beta′-Mg9Si5, (0001) facet, outermost layer Mg3Si, subsurface Si | r²SCAN | electron work function 3.13 eV
Ba4InIr3O12 (C2/m), (001) surface, ending in half a plane of In over O | r²SCAN | direction-averaged surface stress (tensile positive) 0.5 N/m
Ba5Nb2O11 (C2/c), (11-1) facet, outermost layer O, subsurface Ba3O4 | r²SCAN | γ_surf 0.84 J/m²
GeSiS3 (P2_1/c), S_{Ge} center, at the defect's most favorable μ limit | r²SCAN+rVV10 with HSE06 band edges (remark: further charges may be stable) | defect formation energy at the valence band maximum (q = +2) 1.66 eV | defect formation energy at the valence band maximum (q = +1) 1.84 eV | defect formation energy at the valence band maximum (q = 0) 1.86 eV | defect formation energy at the valence band maximum (q = -1) 3.65 eV | defect formation energy at the valence band maximum (q = -2) 5.17 eV | defect formation energy at the valence band maximum (q = -3) 7.02 eV